Calculated properties

Task: estimate the r2SCAN meta-GGA result for Li2TeBr4I2 (I4/m).
Answer: conduction-band effective mass 0.51 m0

Q: What does DFT-LDA give for tetragonal magnesium cadmium zinc sulfide (MgCd₂ZnS₄) (P4̄2m, No. 111)?
A: The conduction-band effective mass is 0.17 m0.

Task: estimate the DFT (PBEsol) result for trigonal scandium indium yttrium nitride (Sc₂InY₃N₆) (P3̄m1, No. 164).
Answer: conduction-band effective mass 0.32 m0

Q: What does r2SCAN meta-GGA give for tetragonal Y₂VAsO₈ (I4̄m2, No. 119)?
A: The conduction-band effective mass is 2.19 m0.

Task: estimate the LDA (VWN) result for Rb3RhH6 (Fm-3m).
Answer: conduction-band effective mass 0.51 m0

Q: What does SOGGA give for rhombohedral silver tin phosphide (AgSnP) (R3m, No. 160)?
A: The conduction-band effective mass is 0.19 m0.

Q: What does DFT (PBEsol) give for tetragonal MgB₂C₂ (I4/mcm, No. 140)?
A: The conduction-band effective mass is 0.27 m0.

Q: What does r2SCAN meta-GGA give for monoclinic magnesium aluminum gallium oxide (Mg₂Al₃GaO₈) (Cm, No. 8)?
A: The conduction-band effective mass is 0.40 m0.

Task: estimate the DFT (PBEsol) result for cubic cesium rubidium gold chloride (CsRbAuCl) (F4̄3m, No. 216).
Answer: conduction-band effective mass 0.44 m0

Q: What does DFT-LDA give for K3H3BrCl2I3 (P1)?
A: The conduction-band effective mass is 0.37 m0.

Task: estimate the r2SCAN meta-GGA result for CaGa2As2O7 (R32).
Answer: conduction-band effective mass 1.52 m0

Task: estimate the DFT-LDA result for monoclinic calcium lead iodide (Ca₂PbI₆) (C2/m, No. 12).
Answer: conduction-band effective mass 0.55 m0